formula & case & method & remark & minimum segregation energy over all sites, relative to a substitutional site in bulk NiAl (negative if bound) [eV] \\
\hline
Ni→Al substitution (Ni in place of Al) at the Σ3 (112)[1$\bar{1}$0] symmetric tilt GB in CsCl-structure NiAl & antisite coverage of 1 atom per 0.80 nm² & RPBE & not checked against measurements & -0.40 \\